monoclinic ZrO$_{2}$ (space group P2$_{1}$/c, no. 14), pair made of an interstitial hydrogen atom and an interstitial hydrogen atom, charge +1, spin 1/2, about C1 symmetry, nucleus: Zr with 7 O at 2.13 to 2.25 Å and 1 H at 2.39 Å, with the most spin | DFT-HSE06 (remark: this charge is never the stable one) | net spin within the atom's Voronoi cell 0.355 electrons | s-projected spin magnetization within the atom's PAW sphere 0.030 electrons | atomic d spin population ρ$_{d}$ (PAW sphere) 0.266 electrons | f component of the site's PAW-sphere spin magnetisation 0.001 electrons
surface-hydroxylated m-HfO$_{2}$($\bar{1}$11) (2.3 OH_t and 2.3 OH_br per nm²), surface Hf atom (bonded to 6 O, and to N of the adsorbate; 1.9 Å below the adsorbate-free surface's top heavy atom) beside intact adsorbed aniline, surface coverage 0.76 nm⁻² | HSE06 ΔSCF on r²SCAN+rVV10 geometries (remark: its lab check passed, but had no case like this; its calibration, in a metal, may not carry over; less sure for a transition metal in a compound) | binding energy E$_{b}$ of the hafnium 4f7/2 level with respect to the vacuum level of the surface without adsorbates (calibrated to one measured line) 21.00 eV
amorphous indium zinc oxide with an atomic In:Zn ratio of 1:1, O atom (bonded to 4 In at 2.11 to 2.18 Å), pristine, quenched model 2 | DFT-r2SCAN (remark: such values missed their lab check; a learned potential made the glass; the sign means little, as η is near 1) | NQCC C_Q for ¹⁷O -1.40 MHz | quadrupolar asymmetry parameter η$_{Q}$ 0.94
amorphous Al2O3 on amorphous InGaZn4O7, Al atom (bonded to 5 O at 1.80 to 2.10 Å; 4.1 Å from the defect's centre; 3.1 Å into the amorphous Al2O3 from the interface) at an O vacancy with added 2 H (charge +4; 0.3 Å into the amorphous InGaZn4O7 from the interface) in a stack | r²SCAN ΔSCF on HSE06 geometries (remark: atoms' shifts narrowly missed their lab check; one small model of the interface; includes a wider rearrangement of the stack; atoms move off their sites; the passivant doesn't stay bonded at the defect; the frozen core made Al's shifts 12% off in test molecules) | Al 2p core-electron binding energy shift (ΔCEBE), zeroed at the interior average of the amorphous Al$_{2}$O$_{3}$ film without the defect 1.96 eV
the gas-phase ion-pair formation e⁻ + Ni(CO)2(PF3) → Ni(CO)(PF3)⁻ + CO⁺ + e⁻ | r²SCAN-D4//ωB97X-D3(BJ) (remark: not checked against measurements; the double hybrid and the other functionals disagree) | thermochemical threshold at 0 K 14.76 eV
free pair of neutral phosphorus and chlorine atoms, state: lowest found, energy reference: free atoms | scalar-relativistic Hartree-Fock (remark: not checked against measurements) | interaction energy ΔE$_{int}$ at 0.15 Å 9237.7 eV | interaction energy ΔE$_{int}$ at 0.2 Å 5332.4 eV | interaction energy ΔE$_{int}$ at 0.25 Å 3355.1 eV | interaction energy ΔE$_{int}$ at 0.3 Å 2280.5 eV | interaction energy ΔE$_{int}$ at 0.35 Å 1660.5 eV | interaction energy ΔE$_{int}$ at 0.4 Å 1209.3 eV
F-substituted AlN(0001) (9.0 NH$_{2}$ replaced per nm², top Al initially 75% NH$_{2}$-capped and 25% NH$_{3}$-capped), 1.00 nm² surface cell | r²SCAN+rVV10 (remark: from a provisional projection; the polar slab has an unscreened field) | baseline mean ICOHP per surviving Al–N back bond, prior to modification, surface Al that goes on to bond 1 added F -5.56 eV | average Al-N back-bond ICOHP after surface modification (unbroken bonds, surface Al with 1 added F) -5.56 eV
Cu$_{2}$O(100) with a bridging OH density of 5.6 nm⁻², as a model of the native oxide on Cu, reaction O-H* + HfCp2Me2 → O-Hf(C5H5)2Me* + CH4 (HfCp2Me2 = bis(cyclopentadienyl)dimethylhafnium), supercell area 1.43 nm², p$_{gas}$ = 10 Pa | transition-state theory on rev-vdW-DF2//r²SCAN+rVV10 (remark: not checked against measurements) | E$_{a}$ for desorption of the gaseous product (Arrhenius, 250 °C) 0.07 eV | log10[k$_{des}$(product) (s⁻¹)] at 250 °C 12.8
conversion of SiI* + H* to HI* + Si* over IrSi(011) with Si termination (b the shortest axis, c the longest) | harmonic transition-state theory on RPBE//rev-vdW-DF2 (remark: an adsorbate has partly split; no saddle, and the path may rise further) | base-10 logarithm of the per-site forward rate constant in s⁻¹ at 200 °C and unit coverages 1.9 | base-10 logarithm of the per-site forward rate constant in s⁻¹ at 300 °C and unit coverages 4.0 | base-10 logarithm of the per-site forward rate constant in s⁻¹ at 400 °C and unit coverages 5.4
Ru(0001), with a full layer of H in fcc hollows, C atom (in C9H24NO3Si, which has no bond to the surface; bonded to 2 H and 2 C) of reacted (3-aminopropyl)triethoxysilane (turned into C9H24NO3Si (with H from the slab, with no bond to the surface)), coverage 0.63 per nm² | PBEsol ΔSCF on r²SCAN+rVV10 geometries (remark: its lab check passed, but had no case like this; other products may be lower; the hole is probably overscreened in this small cell) | BE(C 1s) relative to the Fermi edge with single-line experimental calibration 286.07 eV
Ge(100)-(2×1), with one OH and one H on each dimer, and every OH on the same side of the row, band of the rock of CH3 bonded to C (mixed with the rock of CH3 bonded to N; the highest in wavenumber of 3 such; 4 modes per cell) at the reacting site after the step O-H* + Hf(NEtMe)4 → O-Hf(NEtMe)3* + HNEtMe, 1.3 nm² cell | r²SCAN+rVV10 (remark: not checked against measurements; this method's intensities are noisy on Si and Ge, and weak ones by twofold or more; the product may have lower forms) | out-of-plane IR intensity per cell 13 km/mol
gas-phase dissociation Mo(NtBu)(OH)⁺ → Mo(OH) + NtBu⁺ (rearranged) | ωB97M-V//ωB97X-D3(BJ) (remark: not checked against measurements) | 0 K dissociation energy 3.76 eV